{"formula": "trigonal Na₂SO₃", "sg": "P3̄", "case": "point defect N(O), 1 out of 18", "xc": "DFT-PBEsol", "net spin moment of the cell [μB]": 1, "largest spin moment on one atom [μB]": 0.222}